DFT results

Compound & Symmetry & System & Functional & Remark & Result \\
\hline
monoclinic HfO2 & P21/c & F on O's site next to a vacancy of O, on the O site with 4 Hf neighbours at a mean 2.20 Å and the O site with 3 Hf neighbours at a mean 2.08 Å, net spin 0 μB at charge +1 and 1 μB at charge 0 & HSE06 & the host also self-traps holes; such values missed their lab check & emission width at 0 K (hole capture at charge 0) 0.47 eV \\
diamond cubic silicon & Fd-3m & C–H defect pair (C_Si–H_i), N↑ − N↓ equivalent to 1 μB at q = 0 and 0 μB at q = -1 & DD-r2SCAN & such values missed their lab check & emission width at 0 K (hole capture at charge -1) 0.13 eV \\
α-quartz SiO2 & P3221 & Hg on Si's site, net spin 1 μB at charge -1 and 0 μB at charge -2, in a metastable form at charge -2 & HISS & such values missed their lab check & emission width at 0 K (electron capture at charge -1) 0.57 eV; emission width at 0 K (hole capture at charge -2) 0.55 eV \\
alpha-alumina & R-3c & interstitial Rh (Rh_i), net magnetization 0 μB (q = +3), 1 μB (q = +2), metastable geometry for q = +2 & DD-r2SCAN & such values missed their lab check & emission width at 0 K (electron capture at charge +3) 0.88 eV; emission width at 0 K (hole capture at charge +2) 0.81 eV \\
4H-silicon carbide & - & Si-site Mn (Mn_Si), at a hexagonal (h) Si lattice site, total spin moment 4 μB in the -1 charge state and 5 μB in the -2 charge state & HISS & such values missed their lab check & emission width at 0 K (electron capture at charge -1) 0.43 eV; emission width at 0 K (hole capture at charge -2) 0.40 eV \\
monoclinic gallium oxide & - & O-site C (C_O), 3-fold Ga-coordinated O site, mean distance 1.91 Å, total magnetic moment 1 μB for q = +3 and 0 μB for q = +2, metastable configuration for q = +3 & DD-r2SCAN & it has rearranged away from the named sites; one charge is never the lowest (negative U); such values missed their lab check & emission width at 0 K (electron capture at charge +3) 0.61 eV \\
monoclinic IGZO & P2/m & Al–vacancy defect pair (Al_Zn–Vac_O), ordered-cation cell, O site, neighbours 2 Ga + 2 Zn, d_avg = 2.03 Å, M = 1 μB (q = +2), M = 0 μB (q = +1), metastable at q = +2 & HISS & one charge is never the lowest (negative U); the pair isn't bound at some charges; such values missed their lab check & emission width at 0 K (hole capture at charge +1) 0.47 eV \\
hexagonal GaN & - & substitutional Tc on the Ga site, net spin moment: 1 μB for charge +1, 0 μB for charge 0 & HISS & such values missed their lab check & emission width at 0 K (electron capture at charge +1) 0.45 eV; emission width at 0 K (hole capture at charge 0) 0.45 eV \\
beta-Si3N4 & P63/m & interstitial Pt, net spin 1 μB at charge -1 and 0 μB at charge -2 & DD-r2SCAN & one charge is never the lowest (negative U); such values missed their lab check & emission width at 0 K (electron capture at charge -1) 0.61 eV; emission width at 0 K (hole capture at charge -2) 0.59 eV \\
wurtzite aluminum nitride & P63mc & N vacancy defect (Vac_N), N↑ − N↓ equivalent to 0 μB at q = -1 and 1 μB at q = -2 & r2SCAN & the spin is unsure; a lower electronic state was found; such values missed their lab check & emission width at 0 K (hole capture at charge -2) 0.41 eV \\
α-germanium & - & Re on a lattice site (Re_Ge), N↑ − N↓ equivalent to 1 μB at q = 0 and 0 μB at q = -1 & HISS & such values missed their lab check & emission width at 0 K (electron capture at charge 0) 0.08 eV; emission width at 0 K (hole capture at charge -1) 0.08 eV \\
baddeleyite (zirconia) & - & Zr-site Co (Co_Zr), N↑ − N↓ equivalent to 4 μB at q = -1 and 3 μB at q = -2 & HSE06 & the host also self-traps holes; such values missed their lab check & emission width at 0 K (hole capture at charge -2) 0.51 eV \\
BN & F-43m & O on N's site, net spin 1 μB at charge 0 and 0 μB at charge -1 & HISS & one charge is never the lowest (negative U); such values missed their lab check & emission width at 0 K (hole capture at charge -1) 0.85 eV \\